Computed values

MoCl4* → MoCl3* + Cl* on Mo(110) already carrying 10.7 × 10¹⁴ O adatoms/cm², supercell area of 1.12 nm²
functional: rev-vdW-DF2
remark: this method missed its lab check on clean surfaces' barriers; the layer has a lower arrangement that the search missed
energy of the transition state relative to the gas-phase reactant: -2.86 eV
energy of the transition state less that on the clean surface, both relative to the gas: 2.71 eV

Cl–H bond scission in adsorbed HCl on Rh(111) with a Cl precoverage of 4.0 × 10^14 cm⁻², supercell area of 1.01 nm²
functional: r²SCAN+rVV10//rev-vdW-DF2
remark: the same calculation in rev-vdW-DF2 missed its lab check on clean surfaces' barriers; any barrier to entering the layer is left out; the saddle is mainly another motion than the bond's breaking; the slab's lower magnetic state isn't used
energy of the transition state relative to the gas-phase reactant: -0.42 eV